Calculated properties

rev-vdW-DF2//r2SCAN+rVV10 gives the reaction [C5H13O2Si]* + Hf(NMe2)4 → NMe2* + [C5H13O2Si]Hf(NMe2)3* (Hf(NMe2)4 = tetrakis(dimethylamido)hafnium) at a full inhibitor layer of trimethoxy(propyl)silane (bound by Si(nPr)(OMe)3 → SiC5H13O2* + CH2O* + ½ H2; 2.0 per nm²) on bare molybdenum(110) (lateral cell area: 1.54 nm²) (remark: not checked against measurements; a product has no bond to the surface, and might desorb; other bonds change too) a reaction energy to the adsorbed products, relative to the separated reactants of 0.13 eV.